Computed values

*CH3CH2CH2CH2 → *CH3CH2CH2CH + *H over Rh(100)
functional: harmonic transition-state theory on optB88-vdW//rev-vdW-DF2
remark: the same calculation in rev-vdW-DF2 missed its lab check on barriers
log10(kf/s⁻¹) at 200 °C: 9.9
log10(kf/s⁻¹) at 300 °C: 10.5
log10(kf/s⁻¹) at 400 °C: 10.9
log10 of the backward rate constant in site⁻¹ s⁻¹ at 300 °C and unit coverages: 8.1

reaction MoH2Cp2* → MoH2(Cp)* + (Cp)* on Mo(110) precovered with 10.3 CO per nm², supercell area of 1.75 nm²
functional: harmonic transition-state theory on r²SCAN+rVV10//rev-vdW-DF2
remark: the same calculation in rev-vdW-DF2 missed its lab check on clean surfaces' barriers; an adsorbate's ring lies on the surface, and has nearly left its metal; an adsorbed state may be short-lived; the saddle has no imaginary mode on a rigid slab; may be too fast, as any rise to the separated fragments isn't counted
log10(kf/s⁻¹) at 200 °C: 6.9
log10(kf/s⁻¹) at 300 °C: 7.9
log10(kf/s⁻¹) at 400 °C: 8.7

the reaction BF* + H* → HF* + B* on Ir(100)
functional: harmonic transition-state theory on optB88-vdW//rev-vdW-DF2
remark: the same calculation in rev-vdW-DF2 missed its lab check on barriers
log10 of the forward rate constant in s⁻¹ at 200 °C, per site at unit coverages: -8.3
log10 of the forward rate constant in s⁻¹ at 300 °C, per site at unit coverages: -4.6
log10 of the forward rate constant in s⁻¹ at 400 °C, per site at unit coverages: -1.9
log10 of the backward rate constant in site⁻¹ s⁻¹ at 300 °C and unit coverages: 8.2

reaction Ru(EtCp)(dmpd)* → Ru(CH3C(CH2)CHC(CH2)CH2)(EtCp)* + H* on Ru(10-15) precovered with 5.9 NH per nm², 1.69 nm² cell, dmpd: 2,4-dimethylpentadienyl
functional: harmonic transition-state theory on RPBE//rev-vdW-DF2
remark: the layer rearranges into a higher form than its reference, and a lower one may exist; the barrier may be far too high, as the path may not begin at the reactant's lowest pose; the search may have missed a lower arrangement of the layer; may be too fast, as any rise to the separated fragments isn't counted; the reactant is unbound in this method, so this means little
log10(kf/s⁻¹) at 200 °C: -7.1
log10(kf/s⁻¹) at 300 °C: -3.7
log10(kf/s⁻¹) at 400 °C: -1.2

elementary step CH3CH2CH2C* → CH3CH2CHC* + H* at the Al/Ru-terminated (110) surface of RuAl
functional: harmonic transition-state theory on optB88-vdW//rev-vdW-DF2
remark: the same calculation in rev-vdW-DF2 missed its lab check on barriers
log10(kf/s⁻¹) at 200 °C: 8.1
log10(kf/s⁻¹) at 300 °C: 9.0
log10(kf/s⁻¹) at 400 °C: 9.6
log10 of the backward rate constant in site⁻¹ s⁻¹ at 300 °C and unit coverages: 8.4

elementary step SiClF2* → SiClF* + F* at the Co/Si-terminated (110) surface of CoSi2
functional: harmonic transition-state theory on r²SCAN+rVV10//rev-vdW-DF2
remark: the same calculation in rev-vdW-DF2 missed its lab check on barriers
log10(kf/s⁻¹) at 200 °C: 8.3
log10(kf/s⁻¹) at 300 °C: 9.1
log10(kf/s⁻¹) at 400 °C: 9.7
log10 of the backward rate constant in site⁻¹ s⁻¹ at 300 °C and unit coverages: 11.2